Computed values

[r²SCAN+rVV10] H-terminated Si(001)-(2×1) under +1.5% biaxial strain, neutral N atom on Si's site, 2.44 nm² cell: average N–host bond length, ninth atomic layer = 1.85 Å, mean N–host bond length in the top atomic layer, without that site's H = 1.82 Å